Simulation summary

With DFT (PBE), we obtain for ZrOSe(001) surface [P2₁3, cubic] (11.6 Å thick) a calculated band gap of 1.47 eV.

Calculations on Ga₂NP(112̄0) surface [P3m1, trigonal] (7.1 Å thick) with DFT (PBE) yield a calculated smallest direct gap of 1.042 eV.

Calculations on CaF2-type NiSi₂(111) surface (12.6 Å thick) with DFT-LDA (remark: doubtful: it includes the strain energy of another functional's geometry) yield a surface energy of 1.28 J/m2.

With r²SCANh, we obtain for MgCdZn₄O₆ [Pmm2, orthorhombic] a calculated widest gap near the Fermi level of 1.991 eV and a calculated gap between filled and empty levels of 1.991 eV.

With DFT (PBEsol), we obtain for the (110) surface of AuIn4 [Ccce] (5.6 Å film) (remark: doubtful) a density of states within about 0.2 eV of the Fermi level of 0.564 states/eV per atom.

With MEAM (force field), we obtain for PtNi₃(001) surface [C2/c, monoclinic] (7.3 Å thick) a surface energy of 1.92 J/m2.

Calculations on Ga₂AsSb(112̄0) surface [P3m1, trigonal] (8.3 Å thick) with DFT-LDA (remark: doubtful: it includes the strain energy of another functional's geometry) yield a surface energy of 0.57 J/m2.

With BLYP, we obtain for a Sn_Ge center in simple cubic Ge (1/32 substitution) a density of states within about 0.4 eV of the Fermi level of 0.458 states/eV per atom.

Calculations on a sheet of Ta₂ZnS₄ [P3̄m1, trigonal] (2-layer slab) with LDA+SOC (remark: doubtful) yield a density of states within about 0.2 eV of the Fermi level of 0.122 states/eV per atom.

With MEAM (force field), we obtain for the (11-20) surface of Nb4C3 [R3m] (7.8 Å film) a surface energy of 2.51 J/m2.

Calculations on a sheet of Zr₂Sn₂SeS₇ with HSE06 hybrid DFT yield an ionization potential of 7.08 eV.

With DFT (PBE), we obtain for FeCoPtNi [P4mm, tetragonal] (remark: doubtful: it includes the strain energy of another functional's geometry) a formation energy of -0.02 eV/atom.

With r²SCAN+rVV10, we obtain for a neutral Si vacancy in YScSi2O7 [C2] (33-atom cell) (remark: doubtful: the run may have ended in a false, metastable or unconverged electronic or spin state) a calculated widest gap near the Fermi level of 3.148 eV and a calculated gap between filled and empty levels of 0.821 eV.

With LAK, we obtain for a Zn_Cu center in AgCuS [Cmcm, orthorhombic] (1/8 substitution) (remark: doubtful: it includes the strain energy of another functional's geometry) a substitution energy of 0.52 eV.

Calculations on an In_Sc× center in InScO₃ [P6₃/mmc, hexagonal] (30-atom supercell, referenced to the pure elements) with PBE+rVV10L (remark: doubtful: it includes the strain energy of another functional's geometry) yield a formation energy of 4.98 eV.

Calculations on a sheet of Hf2TiS6 [C2/m] (1 layer) with PBE+D3(BJ) yield a formation energy of -1.50 eV/atom.

Calculations on LiC(010) surface [Immm, orthorhombic] (21.7 Å thick) with PBEsol+D3 yield an ionization potential of 6.13 eV.

With DFT (PBEsol), we obtain for a Sn_Sb center in a sheet of GeBiSbSe₄ (1/4 substitution) a lattice constant a of 3.978 Å, a height between the outermost atoms of 10.38 Å, a mean distance from the doped site to its 6 nearest neighbours of 2.911 Å and a change in area per atom of -0.559 %.

With DFT (PBE), we obtain for an As_Ge center (site 3 of 4) in Si₂CGe [Cm, monoclinic] (1/8 substitution) a lattice constant a of 13.25 Å, a lattice constant b of 3.493 Å, a lattice constant c of 12.00 Å, a mean distance from the doped site to its 4 nearest neighbours of 2.376 Å and a change in volume per atom of 0.179 %.

Calculations on Cd₄Te₃Se [P6₃mc, hexagonal] with PET-OMat-S (machine-learned potential) yield a volume of 34.7 Å³/atom.

Calculations on InGa₄AlN₆ [P3m1, trigonal] with PET-OMat-S (machine-learned potential) yield a shear modulus (Hill average) of 99.17 GPa, a Young's modulus (Hill average) of 246.9 GPa, an elastic constant C11 of 302.0 GPa, an elastic constant C12 of 99.30 GPa, an elastic constant C13 of 76.48 GPa and an elastic constant C33 of 344.3 GPa.

With HSE06 hybrid DFT, we obtain for InAlPAs(112̄0) surface [R3m, rhombohedral] (4.0 Å thick) a calculated smallest direct gap of 2.787 eV.

With DFT (PBEsol), we obtain for a N_O center (4-fold site) in CdSnO₃ [R32, rhombohedral] (16.7% N doping) a net spin moment of the cell of 1 μB and a largest spin moment on one atom of 0.442 μB.

Calculations on a sheet of HfSnSe4 with HSEsol (remark: doubtful: the step to a band edge, which was taken from another method's bands, may not hold here) yield a work function of 6.25 eV.